Calculated properties

| Compound | Symmetry | Case | Method | Remark | ΔE_sub [eV] |
|---|---|---|---|---|---|
| Pd3TiCa2Sb4 | #21 | tin atom occupying an antimony lattice site (SnSb) (site 1 of 3), 1/12 substitution | r²SCAN | doubtful: it includes the strain energy of another functional's geometry | -0.13 |
| RuLaGe3 | #107 | silicon atom occupying a germanium lattice site (SiGe) (5-fold site), 1/15 substitution | HSE06 | - | -0.05 |